Formula & Symmetry & Case & Method & Remark & Defect formation enthalpy ΔH_f [eV] \\
\hline
YRhPt2 & P4/mmm, No. 123 & neutral Y on the Pt site, 32 atoms per supercell, pure elements as reference & HSE06 & doubtful: it includes the strain energy of another functional's geometry & -0.27 \\
V2Fe3Ge & P6_3/mmc, No. 194 & neutral vacancy on the Fe sublattice, 36 atoms per supercell, pure elements as reference & PET-OMat-S (machine-learned potential) & - & 1.33 \\